Crystal; Symmetry; Case; Functional; Remark; Result
K4Cu2SbBi; Amm2; -; DD-r2SCANH; -; theoretical band-gap energy 1.73 eV
CaAg6In6; C2/m; Zn substituting for Ag (site 1 of 2), 1 in 12; GGA-PBEsol; -; DOS near E_F (about ±0.4 eV) 0.326 states/eV per atom
(100) tetragonal Ga2 Nb1 Ta2 surface; P4/mbm, tetragonal; 3.4 Å thick film; HSE; doubtful: it includes the strain energy of another functional's geometry; surface energy σ 2.74 J/m2
cubic Al1 Co1 Cu1 Ta1; F4̄3m, cubic; -; r²SCAN; -; "cell length a 5.958 Å; calculated density 10.38 g/cm^3; mean nearest-neighbour distance 2.580 Å; minimum distance between any two atoms 2.580 Å"
triclinic Pb4 S2 Sn3 Te5; P1, triclinic; Al atom occupying a Sn lattice site (Al_Sn) (next to 3 S and 3 Te), 1 of 6 replaced; BLYP; doubtful: it includes the strain energy of another functional's geometry; substitution energy -0.42 eV
tetragonal Ni1 Pt2 Zn1; P4/mmm, tetragonal; Au atom occupying a Ni lattice site (Au_Ni), 1 of 8 replaced; GGA-PBEsol; -; "DOS near E_F (about ±0.4 eV) 0.914 states/eV per atom; spin polarization near the Fermi level -11.85 %; net magnetic moment of the simulation cell (spin only) 4.477 μ_B; highest spin magnetic moment among all atomic sites 0.470 μ_B"
MnIr2Ni6; P-1; (001) surface, 21.6 Å film; r2SCAN+rVV10; not the ground state; net magnetic moment μ 0.99 μB/atom
(112̄0) rhombohedral Al3 As5 B1 In1 surface; R3m, rhombohedral; 5.9 Å thick film; r²SCAN; -; EA 4.55 eV
(100) tetragonal Ag1 Tb1 Te2 surface; P4̄2₁m, tetragonal; 3.5 Å thick film; PBEsol+SOC; not the ground state; theoretical band-gap energy 0.00 eV
monoclinic Cu6 Pd6 Y1; C2/m, monoclinic; neutral B interstitial (Bᵢ), supercell of 26 atoms; r²SCAN; -; largest displacement magnitude among host-lattice atoms 0.379 Å
orthorhombic Ga1 La1 Se2; Pmc2₁, orthorhombic; -; r²SCAN; -; E_f -1.60 eV/atom
cubic In2 Ir1; Fm3̄m, cubic; -; LDA; doubtful: it includes the strain energy of another functional's geometry; E_f -0.18 eV/atom